Sr-V-Bi compound SrVBi2 (space group I4/mmm, tetragonal), under biaxial strain of -1.5% in the (001) plane by revPBE → density of states within about 0.2 eV of the Fermi level 0.494 states/eV per atom, spin polarisation near the Fermi level 60.36 %, largest spin moment on one atom 2.869 μB
L12 TaCo3 (space group Pm-3m, cubic), at p = 4.5 GPa by PBEsol → density of states within about 0.2 eV of the Fermi level 0.961 states/eV per atom, mean Fermi velocity 2.585 10⁵ m/s, Drude plasma energy (mean over directions) 4.521 eV, resistivity times mean free path, ρλ (mean over directions) 9.188 10⁻¹⁶ Ω m²
ZrNbTa2Si2 (space group Amm2), at 6 GPa by SCAN → density of states within about 0.2 eV of the Fermi level 0.636 states/eV per atom
delta-tungsten mononitride, +3% biaxial strain parallel to (0001), zero out-of-plane strain by r²SCAN → density of states within about 0.2 eV of the Fermi level 0.515 states/eV per atom, mean Fermi velocity 6.923 10⁵ m/s, energy relative to the unstrained cell 46.98 meV/atom, mean in-plane stress, positive in tension 23.36 GPa